Computed values

r2SCAN, without spin-orbit coupling, over all directions run on Zr3WN6 [Cmc21] finished: mean electron effective mass = 1.07 m_e
PBEsol run on Ti6IrGa [Pm-3] finished: net magnetic moment = 0.00 μB/atom
r2SCAN run on Fe5Ga2Si [P4/mmm], (112) surface finished: surface energy = 1.62 J/m2
r2SCAN run on half-Heusler MgPdSb [F-43m] finished: energy of the cheapest swap of two unlike atoms = 1.73 eV
r2SCAN+rVV10 run on MgGeAs2 [I-42d], (110) surface finished: semilocal electron affinity = 4.10 eV, semilocal ionisation energy = 5.20 eV
HSEsol run on Pb15BiTe16 [Im-3m] finished: density = 8.36 g/cm³, energy above competing phases = 22 meV/atom
r2SCAN run on Gd2PdGe2 [C2/m], (001) facet finished: surface energy = 1.15 J/m2
r2SCAN run on Sr2(O2)F2 [C2/m], (11-1) surface finished: surface energy = 0.49 J/m2
PBEsol run on Zr2Ni3Si4 [Cmce] finished: bulk modulus = 187 GPa
HSE06 with spin-orbit coupling where it matters, over all directions run on LuGaO3 [P63cm] finished: mean electron effective mass = 0.37 m_e
r2SCAN+rVV10 run on Tl2CO3 (thallium carbonate) [C2/m] finished: bulk modulus = 25 GPa
r2SCAN run on Li2CaAg [Pnna] finished: density = 2.95 g/cm³, energy above competing phases = 12 meV/atom, cohesive energy = 2.18 eV/atom, states at Fermi level = 0.44 per eV per atom
the study of adsorption in HSE06 (starting from r2SCAN's structures) run on Pd3Pb2Se2 [R-3m], (0001) surface finished: adsorption energy of OH by HSE06 = 0.45 eV, adsorption energy of O by HSE06 = 2.34 eV, adsorption energy of O less that of OH by HSE06 = 1.90 eV
r2SCAN run on ZrRu3C [Pm-3m] finished: density = 9.99 g/cm³, energy above competing phases = 30 meV/atom, cohesive energy = 6.81 eV/atom, states at Fermi level = 0.27 per eV per atom
HSE06 run on LaRhS3 [Pnma] finished: computed band gap = 1.27 eV
r2SCAN run on K2Cd(SeO4)2·2H2O [P-1] finished: net magnetic moment = 0.00 μB/atom